DFT (r2SCAN) gives rhombohedral Ta2Mo3Ni (#166) an enthalpy of formation of 0.01 eV/atom.
DFT (PBEsol) gives Ce3Tl3Se2STe3 (Cm) an enthalpy of formation of -1.08 eV/atom.
DFT-LDA predicts that Cs2PbClI3Br2 (Fmm2) has an enthalpy of formation of -1.38 eV/atom.
hybrid DFT (HSE06) gives Sc3SeS2 (Immm) an enthalpy of formation of -1.93 eV/atom.
DFT (r2SCAN) gives orthorhombic SrYCuS3 (#63) an enthalpy of formation of -1.98 eV/atom.
hybrid DFT (HSE06) gives monoclinic BaSrGe4P4 (#10) (remark: doubtful: it includes the strain energy of another functional's geometry) an enthalpy of formation of -0.40 eV/atom.
mBEEF predicts that rhombohedral Ba2ScBiO6 (#148) has an enthalpy of formation of -2.69 eV/atom.
hybrid DFT (HSE06) gives Cd4HgSTe4 (R3m) an enthalpy of formation of -0.54 eV/atom.
hybrid DFT (HSE06) gives InGeP (Cm) (remark: doubtful: it includes the strain energy of another functional's geometry) an enthalpy of formation of 0.29 eV/atom.
MS1 gives monoclinic KAgAsCl6 (#5) (remark: doubtful: it includes the strain energy of another functional's geometry) an enthalpy of formation of -0.87 eV/atom.
DFT (PBEsol) gives orthorhombic BaMgAg2Zn (#44) an enthalpy of formation of -0.18 eV/atom.
GAM predicts that trigonal B5Al3P5As3 (#156) has an enthalpy of formation of 0.21 eV/atom.
DFT (PBEsol) predicts that cubic Fe4AlGe3 (#229) has an enthalpy of formation of -0.21 eV/atom.
DFT (r2SCAN) gives trigonal Ba3OTe2 (#164) an enthalpy of formation of -2.15 eV/atom.
PET-OMat-S (machine-learned potential) predicts that orthorhombic BaSc2Zn2 (#65) has an enthalpy of formation of -0.08 eV/atom.
DFT (r2SCAN) predicts that RbCuZnSe2 (Cmme) has an enthalpy of formation of -0.83 eV/atom.
DFT (r2SCAN) predicts that rock-salt SrTe has an enthalpy of formation of -2.04 eV/atom.
PET-OMat-S (machine-learned potential) gives BeZn3STe3 (R3m) an enthalpy of formation of -0.50 eV/atom.
SevenNet-0 (machine-learned potential) gives trigonal HfTa3Ga2N2 (#156) (remark: doubtful: it relaxed to a cell whose proportions differ from the given one's by over 8%) an enthalpy of formation of -0.79 eV/atom.
DFT (r2SCAN) predicts that monoclinic Pd2AuIn4 (#12) has an enthalpy of formation of -0.42 eV/atom.
PET-MAD-S 1.6 (machine-learned potential) gives rhombohedral GeSnSSe (#166) an enthalpy of formation of -0.27 eV/atom.
AM05 gives Y2NiN2 (I4/mmm) (remark: doubtful: it includes the strain energy of another functional's geometry) an enthalpy of formation of -1.34 eV/atom.
r2SCAN+SOC gives CaYZn4 (Immm) an enthalpy of formation of -0.37 eV/atom.
PET-MAD-S 1.6 (machine-learned potential) predicts that orthorhombic Zr2AgZn (#25) has an enthalpy of formation of -0.13 eV/atom.
DFT-LDA gives tetragonal Rb2KIrCl6 (#87) an enthalpy of formation of -1.81 eV/atom.
AM05 predicts that hexagonal Sc3RhIn3Si2 (#189) has an enthalpy of formation of -0.62 eV/atom.
MACE-MPA-0 (machine-learned potential) gives tetragonal Ti2Tl (#139) an enthalpy of formation of 0.02 eV/atom.
optPBE-vdW gives monoclinic Sc3AlGeO8 (#8) (remark: doubtful: it includes the strain energy of another functional's geometry) an enthalpy of formation of -3.11 eV/atom.
SevenNet-0 (machine-learned potential) gives orthorhombic Pb2AlTaO6 (#25) an enthalpy of formation of -2.23 eV/atom.
DFT-LDA gives orthorhombic CsIn2 (#74) an enthalpy of formation of -0.17 eV/atom.
DFT-LDA predicts that tetragonal Hf2TaNbC4 (#139) (remark: doubtful: it includes the strain energy of another functional's geometry) has an enthalpy of formation of -0.84 eV/atom.
PET-MAD-S 1.6 (machine-learned potential) gives LaSF (P63/mmc) an enthalpy of formation of -3.46 eV/atom.